r2SCAN+rVV10 run on bare NiSi(010), in the setting Pnma, whose b is the shortest axis, F atom (in F2S; bonded to S; F-S 1.62 Å) of reacted SF4 (split into F2S (on Ni) and 2 × F (on Si)), coverage 0.89 per nm² (remark: the thin slab distorts; the surface is metastable, as it has a lower form; other products may be lower) finished: height above the adsorbate-free surface's top heavy atom = 2.7 Å